DFT results

Zr2Ti2N3 in C2/m by MS0 (remark: doubtful: it includes the strain energy of another functional's geometry) -> ΔH_f -1.66 eV atom⁻¹
MnAu4Ag in P4/mmm by DFT (r2SCAN) (remark: not the ground state) -> ΔH_f -0.16 eV atom⁻¹